Calculations on tetragonal intermetallic PtCo2Al6 (P4/mmm, no. 123) (under 4 GPa) with GGA-PBE yield a calculated energy band gap of 0.00 eV. With DFT-LDA, we obtain for a two-dimensional (2D) nanosheet of GaInAl2TeSe3 (biaxial in-plane strain ε = -2%) an average nearest-neighbor distance of 2.455 Å, a thickness between the outermost atoms of 5.180 Å, a shortest Ga–X distance (X in the first shell) of 2.478 Å and a longest Ga bond length in the first coordination shell of 2.618 Å.